| crystal | space group | system | functional | remark | result |
|---|---|---|---|---|---|
| NbSi2 (niobium disilicide) | P6222 | unsupported (10-10) film with a thickness of 0.37 nm, made, 5 atomic layers, both faces Si-terminated and cut 0.66 Å above the next Si layer | r2SCAN | this method missed its lab check on elements' work functions | work function 4.56 eV |
| cyclic surface species [CCHCHCHCH] on the Si termination of TaSi2(10-12) | - | - | rev-vdW-DF2 | - | net Bader charge of the adsorbate -1.30 e; work function change upon adsorption at one adsorbate per 1.53 nm² -0.36 eV; highest harmonic vibrational frequency of the adsorbate 3145 cm^-1 |